Au2Na [Fd-3m], Pb substituting for Na, 1 in 8
functional: DFT (PBE)
N(E) within ~0.4 eV of E_F: 0.315 states/eV per atom

In5Sc3N8 [Cmm2], Zn substituting for In (site 3 of 4), 20% Zn
functional: HSE06 hybrid DFT
remark: doubtful
net μ_spin per cell: 0.333 μ_B
max. atomic spin moment m_s: 0.109 μ_B

LuNbO4 [P2/c], (001) slab, 10.4 Å thick film
functional: r2SCAN+rVV10
E_vac − E_VBM: 7.6 eV

Sc2InAlN4 [R-3m]
functional: PET-OMat-S (machine-learned potential)
single-crystal elastic constant C44: 92.26 GPa
VRH Poisson's ratio: 0.265
polycrystalline longitudinal sound velocity: 7.960 km/s
transverse elastic wave velocity in the polycrystal: 4.501 km/s
Debye temperature from elastic constants: 667.5 K

γ-TiAl, neutral Ti-on-Al antisite (TiAl), cell size N_atoms = 32
functional: DFT (PBE)
average nearest-neighbor outward relaxation at the defect site: -0.016 Å
maximum host-atom displacement: 0.032 Å

CuPt-ordered Ga2AsSb [R3m], (11-20) slab, 10.4 Å thick film
functional: DFT (PBE)
E_vac − E_VBM: 4.7 eV

WC-type NbN, neutral H interstitial (H_i), 36-atom simulation cell, -0.8% equibiaxial strain parallel to (0001)
functional: DFT (PBEsol)
N(E) within ~0.4 eV of E_F: 0.093 states/eV per atom

rhombohedral LiNbO3 [R3c], (11-20) slab, 5.2 Å thick film
functional: MACE-MPA-0 (machine-learned potential)
surface energy per unit area: 0.8 J m-2

Y2TeO6 [R-3], (10-11) surface, 4.9 Å film
functional: DFT (PBE)
remark: doubtful: it includes the strain energy of another functional's geometry
surface energy per unit area: 0.7 J m-2

cubic diamond (C)
functional: DFT (PBEsol)
bulk modulus K: 454 GPa
lab value: bulk modulus 442 GPa (diamond)

Sc2AlGaN4 [Cm]
functional: HSE06 hybrid DFT
calculated electronic band gap: 2.2 eV

ZrTiNbN3 [I4mm], -1% biaxial strain in the (001) plane
functional: DFT (PBE)
unit-cell parameter a: 3.105 Å
cell parameter along the c axis: 13.40 Å

Al6TeS2Se3, two-dimensional structure
functional: PBEsol+D3(BJ)
remark: doubtful
electron affinity χ: 3.8 eV

In2GaAsSb2 [Pmn21], substitutional Sn impurity at the As site (SnAs), 1 in every 4 substituted
functional: LAK
remark: doubtful: it includes the strain energy of another functional's geometry
energy of substitution: 1.3 eV

CsRbCaZnBr6 [F-43m]
functional: SCAN
volume per atom: 33 Å³ per atom

ScV3NiN5 [Amm2]
functional: MACE-MPA-0 (machine-learned potential)
E_f: -0.5 eV atom⁻¹

BiSbTe3 [Cm], neutral Bi vacancy (site 2 of 3), 40-atom cell, from the pure elements
functional: SevenNet-0+D3(BJ) (machine-learned potential)
E_f: 1.4 eV

MgZn2Te3 [Imm2], (100) slab, 8.7 Å thick film
functional: DFT (PBEsol)
surface energy per unit area: 0.3 J m-2

Y3Sc2AlN6 [P3m1]
functional: MACE-MPA-0 (machine-learned potential)
G_H: 117.0 GPa
aggregate Young's modulus Y (VRH): 290.3 GPa
single-crystal elastic constant C11: 351.5 GPa
single-crystal elastic constant C12: 119.6 GPa
single-crystal elastic constant C13: 89.12 GPa
single-crystal elastic constant C33: 380.8 GPa

InGaPAs [R3m], (11-20) slab, 6.2 Å thick film
functional: DFT (PBE)
electron affinity χ: 4.6 eV

CoRuGeSi [P4mm]
functional: MACE-MPA-0 (machine-learned potential)
volume per atom: 13 Å³ per atom

CdSnTe3 [R3m]
functional: WC
N(E) within ~0.4 eV of E_F: 0.577 states/eV per atom

hexagonal Na3Sb, neutral Na monovacancy (VNa) (11-fold site), cell size N_atoms = 24
functional: r2SCAN meta-GGA
average nearest-neighbor outward relaxation at the defect site: -0.111 Å
maximum host-atom displacement: 0.312 Å

NbSi2 [P3212], neutral Nb vacancy, 27-atom cell, Nb-rich
functional: DFT (PBEsol)
E_f: 4.1 eV

AgTcO4 [I41/a], neutral Ag monovacancy (VAg), 24 atoms per supercell, pure elements as reference
functional: MACE-MPA-0 (machine-learned potential)
E_f: 0.4 eV

W2Mo [I4/mmm], (001) surface, 4.7 Å film
functional: DFT (PBEsol)
⟨d_NN⟩: 2.644 Å
extent of the slab's atomic coordinates along the surface normal: 2.860 Å
minimum nearest-neighbour distance: 2.644 Å

InAl2P3 [P3m1], substitutional Zn impurity at the Al site (ZnAl) (site 1 of 2), 1 in every 8 substituted
functional: DFT (PBEsol)
energy of substitution: 1.3 eV

Cd4SnSiO8 [C2/m]
functional: DFT (PBEsol)
volume per atom: 13 Å³ per atom

ZrCuSiAs [P4/nmm], under +2% of biaxial strain in the (001) plane (on the ordered crystal's own axes)
functional: DFT-LDA
N(E) within ~0.4 eV of E_F: 0.209 states/eV per atom

RbK5Cl6 [C2/m], (010) surface, 20.0 Å film
functional: HSE06@PBE
E_vac − E_VBM: 6.9 eV

InGaSSe [R3m]
functional: SevenNet-0+D3(BJ) (machine-learned potential)
G_H: 15.20 GPa
aggregate Young's modulus Y (VRH): 39.34 GPa
single-crystal elastic constant C11: 79.57 GPa
single-crystal elastic constant C12: 29.23 GPa
single-crystal elastic constant C13: 10.33 GPa
single-crystal elastic constant C33: 45.58 GPa

fluorite-type PtSn2 [Fm-3m], (111) slab, 11.2 Å thick film
functional: DFT (PBEsol)
⟨d_NN⟩: 2.751 Å
extent of the slab's atomic coordinates along the surface normal: 9.264 Å
minimum nearest-neighbour distance: 2.702 Å